At the PBEsol, harmonic level, SrAgAs (P63/mmc, hexagonal) (element: Sr) shows a root-mean-square displacement of Sr along one axis at 298 K by PBEsol of 0.103 Å.